Calculated properties

When a surface Ga atom (bonded to H and 3 N; 0.1 Å below the adsorbate-free surface's top heavy atom) beside reacted B2H6 (rearranged) on bare GaN(10-10) (coverage 1.01 per nm²) is calculated with PBEsol ΔSCF on r²SCAN+rVV10 geometries (remark: its lab check passed, but had no case like this; its calibration, in a metal, may not carry over; other products may be lower), the Ga 2p3/2 binding energy (referenced to the vacuum level of the adsorbate-free surface, calibrated to one measured line) is 1122.35 eV.
We ran PBEsol ΔSCF on r²SCAN+rVV10 geometries on a surface Ga atom (bonded to 4 O, and to 2 O of the adsorbate; 1.9 Å below the adsorbate-free surface's top heavy atom) beside the adsorbed product of the step OH* + HCOOH → O2CH* + H2O on hydroxyl-covered β-Ga2O3(010) slab with 5.8 terminal and 5.8 bridging OH per nm² of surface (surface coverage 0.73 nm⁻²) (remark: its lab check passed, but had no case like this; its calibration, in a metal, may not carry over; the product may have lower forms) and found that its Ga 2p3/2 binding energy (referenced to the vacuum level of the adsorbate-free surface, calibrated to one measured line) is 1122.40 eV.